{"formula": "Fe3Cu", "sg": "I4/mmm", "xc": "DFT-PBEsol", "mean density of states in a window of roughly ±0.2 eV centred on E_F [states/eV per atom]": 1.151, "average electron speed at the Fermi level [10⁵ m/s]": 2.370, "spin polarisation of the electronic states near the Fermi level [%]": -20.40, "maximum spin magnetic moment on a single atom [μ_B]": 2.425}
{"formula": "Ag2Pd3Zn", "sg": "P4/mmm", "xc": "DFT-PBEsol", "intrinsic resistivity at 300 K [μΩ-cm]": 2.7}
{"formula": "Ga7Sb5As2", "sg": "R3m", "case": "under 4 GPa pressure", "xc": "DFT-PBEsol", "remark": "without LO-TO splitting", "top zone-centre optical mode [cm-1]": 269}
{"formula": "Hf3ZnAl2", "sg": "P4/mmm", "xc": "AM05", "mean density of states in a window of roughly ±0.2 eV centred on E_F [states/eV per atom]": 0.809}
{"formula": "RaMg2SeS2", "sg": "Immm", "xc": "PET-MAD-S 1.6 (machine-learned potential)", "G_VRH [GPa]": 30.31, "polycrystalline Young's modulus (Hill) [GPa]": 75.88, "Poisson's ratio from the Hill-averaged bulk and shear moduli": 0.252, "longitudinal sound speed in the polycrystalline material [km s⁻¹]": 4.466, "S-wave velocity of the polycrystalline material [km s⁻¹]": 2.573, "Debye temperature (elastic) [K]": 289.9}
{"formula": "Cd2GeSiP4", "sg": "I-4", "xc": "SOGGA", "remark": "doubtful", "electron effective mass m* [mₑ]": 0.31}
{"formula": "Al6BAs7", "sg": "R3m", "xc": "PET-MAD-S 1.6 (machine-learned potential)", "bulk elastic modulus [GPa]": 73}
{"formula": "BeO", "sg": "F-43m", "case": "+3% biaxial strain in the (001) plane", "xc": "DFT-PBEsol", "lowest optical-branch frequency at the BZ center (negative for an imaginary mode) [cm-1]": 677.0, "average high-frequency dielectric constant": 3.150, "mean κ_lat (T = 300 K) [W/(m·K)]": 351.9, "phonon thermal conductivity κ_ph in the plane normal to c at 300 K [W/(m·K)]": 353.4, "c-axis κ_lat at 300 K [W/(m·K)]": 348.8, "isotopically pure lattice thermal conductivity κ_pure at 300 K, averaged over x, y and z [W/(m·K)]": 360.5, "experiment": "unstrained BeO (P63mc): electronic permittivity 2.9 (square of refractive index), thermal conductivity 220 W/(m K), thermal conductivity 240 W/(m K) (substrate ceramic); unstrained BeO (bromellite, P63mc): thermal conductivity 370 W/(m K) (in the basal plane)"}
{"formula": "CrIr3", "sg": "Pm-3m", "case": "+1.5% biaxial strain in the (110) plane, other dimensions held", "xc": "LAK", "mean density of states in a window of roughly ±0.2 eV centred on E_F [states/eV per atom]": 0.662, "average electron speed at the Fermi level [10⁵ m/s]": 5.851, "spin polarisation of the electronic states near the Fermi level [%]": 42.72, "maximum spin magnetic moment on a single atom [μ_B]": 2.737}
{"formula": "Heusler MnCu2Sb", "xc": "DFT-PBEsol", "remark": "without LO-TO splitting", "top zone-centre optical mode [cm-1]": 164}
{"formula": "BeHgMg2S4", "sg": "R3m", "xc": "DFT-PBEsol", "calculated band gap [eV]": 1.29}
{"formula": "TiMoSi4", "sg": "P4/mmm", "xc": "r2SCAN+SOC", "mean density of states in a window of roughly ±0.2 eV centred on E_F [states/eV per atom]": 0.309}
{"formula": "Al3BP3As", "sg": "Pmm2", "xc": "DFT-PBEsol", "remark": "doubtful", "electron effective mass m* [mₑ]": 0.31}
{"formula": "GaAl2Sb3", "sg": "Cmc2_1", "xc": "DFT-HSE06", "calculated band gap [eV]": 1.22}
{"formula": "TiAuCuZn", "sg": "F-43m", "xc": "HSEsol", "lowest optical-branch frequency at the BZ center (negative for an imaginary mode) [cm-1]": 112.7}
{"formula": "Sn5Ge2Si3", "sg": "Imm2", "case": "biaxially strained by -0.8% in the (100) plane", "xc": "MACE-MPA-0 (machine-learned potential)", "volume per atom [Å^3/atom]": 27.7}